Simulation summary

- a free-standing (-101) film of 8 cation layers cut from monoclinic (P21/c) HfO2, with 1 HF taken up on each face per 35 Å² cell: r²SCAN+rVV10 (remark: not checked against measurements) effective coordination number in cation layer 1 from the surface, averaged over both faces 5.7, effective coordination number in cation layer 2 from the surface, averaged over both faces 6.7, effective coordination number in cation layer 3 from the surface, averaged over both faces 6.7, effective coordination number in cation layer 4 from the surface, averaged over both faces 6.8
- a free-standing (110) film of 8 cation layers cut from polar orthorhombic (Pca21) Hf0.5Zr0.5O2, polar axis c, Hf and Zr in alternate planes, with 1 NH3 taken up on each face per 37 Å² cell: r²SCAN+rVV10 (remark: not checked against measurements) effective coordination number in cation layer 1 from the surface, averaged over both faces 5.9, effective coordination number in cation layer 2 from the surface, averaged over both faces 6.3, effective coordination number in cation layer 3 from the surface, averaged over both faces 6.8, effective coordination number in cation layer 4 from the surface, averaged over both faces 6.8